TiCoSi (P4/nmm, tetragonal), at 5 GPa by r2SCAN => volume change -2.559 %